Crystal  Symmetry  System  Theory  Remark  Result
Sc4IrCuZn2  R-3m  -  r²SCAN+SOC  -  DOS within ~0.2 eV of E_F 0.484 states/eV per atom
Au2NiIn  Pmmm, #47  -  DFT (PBEsol)  -  DOS within ~0.2 eV of E_F 0.581 states/eV per atom; mean carrier speed at the Fermi energy 5.009 10⁵ m/s
Fe2Si  P63/mmc, #194  lattice parameters set to Fe2Ge values  DFT (LDA)  -  DOS within ~0.2 eV of E_F 0.984 states/eV per atom; spin polarization near the Fermi level -39.97 %; highest spin magnetic moment among all atomic sites 2.431 μB
Lu  P63/mmc, #194  -  DFT (r2SCAN)  -  DOS within ~0.2 eV of E_F 1.652 states/eV per atom; mean carrier speed at the Fermi energy 3.028 10⁵ m/s
Ge5C3  R3m, #160  at a pressure of 2 GPa  DFT (PBEsol)  -  DOS within ~0.2 eV of E_F 0.302 states/eV per atom
Nb2CoAlS2  Pm, #6  -  SCAN  -  DOS within ~0.2 eV of E_F 0.341 states/eV per atom
Mo2ReS3Se3  -  sheet, -1.5% biaxial strain in its plane  DFT (PBEsol)  doubtful: the average over energy may be far from the value at the Fermi level itself, and can even change the other way  DOS within ~0.2 eV of E_F 0.693 states/eV per atom
TiWAl2  P4/mmm, #123  -  r²SCAN+rVV10  doubtful  DOS within ~0.2 eV of E_F 0.661 states/eV per atom; mean carrier speed at the Fermi energy 3.385 10⁵ m/s
Hg2SeTe  Amm2  -  DFT (PBEsol)  -  DOS within ~0.2 eV of E_F 0.371 states/eV per atom; mean carrier speed at the Fermi energy 5.792 10⁵ m/s
CdGa2Sb2  Cmmm, #65  -  r²SCAN+rVV10  -  DOS within ~0.2 eV of E_F 0.448 states/eV per atom
Hg2GaAlO4  P-3m1  -  DFT (PBE)  -  DOS within ~0.2 eV of E_F 0.462 states/eV per atom
CoRh  Cmcm, #63  -  DFT (PBE)  not the ground state  DOS within ~0.2 eV of E_F 1.437 states/eV per atom; mean carrier speed at the Fermi energy 2.128 10⁵ m/s; spin polarization near the Fermi level 11.24 %; highest spin magnetic moment among all atomic sites 1.765 μB
PdAuAgSn  R-3m  -  DFT (r2SCAN)  -  DOS within ~0.2 eV of E_F 0.316 states/eV per atom
In3NAs2  Immm, #71  -  SCAN  -  DOS within ~0.2 eV of E_F 0.238 states/eV per atom
L10 TiGa  -  -  DFT (PBE)  -  DOS within ~0.2 eV of E_F 0.712 states/eV per atom; mean carrier speed at the Fermi energy 4.182 10⁵ m/s
NaZn2  P6/mmm, #191  at a pressure of 16 GPa  PW91  -  DOS within ~0.2 eV of E_F 0.253 states/eV per atom
WMo2  P-3m1, #164  +3.6% equibiaxial strain in (0001)  DFT (r2SCAN)  -  DOS within ~0.2 eV of E_F 0.533 states/eV per atom; mean carrier speed at the Fermi energy 7.271 10⁵ m/s; E_strained − E_unstrained 57.71 meV atom⁻¹; mean in-plane normal stress in the tension-positive convention 15.51 GPa
Hf2Ag  I4/mmm  -  DFT (PBEsol)  -  DOS within ~0.2 eV of E_F 0.409 states/eV per atom; mean carrier speed at the Fermi energy 4.822 10⁵ m/s
Hg4Sb  R-3m, #166  lattice parameters set to Hg4As values  DFT (PBE)  -  DOS within ~0.2 eV of E_F 0.448 states/eV per atom
Pt3TeSSe4  Cm, #8  -  DFT (PBEsol)  -  DOS within ~0.2 eV of E_F 0.276 states/eV per atom
Ag5InSn2  Pmm2, #25  at a pressure of 2 GPa  SCAN  -  DOS within ~0.2 eV of E_F 0.245 states/eV per atom
Ni3Ag3Sn2  Pmm2, #25  ε_[001] = +0.8%, uniaxial  DFT (LDA)  -  DOS within ~0.2 eV of E_F 0.622 states/eV per atom
KLaSn2Se6  P4/mmm, #123  lattice parameters set to KLaSn2S6 values  DFT (r2SCAN)  doubtful  DOS within ~0.2 eV of E_F 0.164 states/eV per atom
Pd6GeSi2  P-6, #174  at a pressure of 3 GPa  DFT (r2SCAN)  -  DOS within ~0.2 eV of E_F 0.218 states/eV per atom